When amorphous Mg2P2O7 on Si is calculated with dielectric-dependent PBE0 (remark: a learned potential made the glass; this method failed its lab check), the calculated insulator gap is 8.891 eV. When a film of a-Al$_{0.7}$Zr$_{0.3}$O$_{1.41}$N$_{0.16}$ on GaN is calculated with dielectric-dependent PBE0 (remark: a learned potential made the glass), the calculated insulator gap is 6.016 eV. We ran dielectric-dependent PBE0 on a film of a-B$_{0.8}$Al$_{0.2}$O$_{1.5}$ on 1L-WS$_2$ (remark: a learned potential made the glass; this method failed its lab check) and found that its calculated insulator gap is 9.316 eV. We ran dielectric-dependent PBE0 on amorphous Sn0.7Zr0.3O2 on Si (remark: a learned potential made the glass; this method failed its lab check) and found that its calculated insulator gap is 3.711 eV. We ran dielectric-dependent PBE0 on a film of a-BaTiO$_3$ on GaN (remark: a learned potential made the glass) and found that its calculated insulator gap is 5.890 eV. When a film of a-PO$_{2.14}$N$_{0.24}$ on GaN is calculated with dielectric-dependent PBE0 (remark: a learned potential made the glass), the calculated insulator gap is 8.677 eV. We ran dielectric-dependent PBE0 on a film of a-Al$_{0.6}$Ca$_{0.4}$O$_{0.79}$N$_{0.34}$ on Si (remark: a learned potential made the glass; this method failed its lab check) and found that its calculated insulator gap is 4.454 eV. When a film of a-Si$_{0.7}$Hf$_{0.3}$O$_2$ on Ga$_2$AsP is calculated with dielectric-dependent PBE0 (remark: a learned potential made the glass; this method failed its lab check), the calculated insulator gap is 8.446 eV.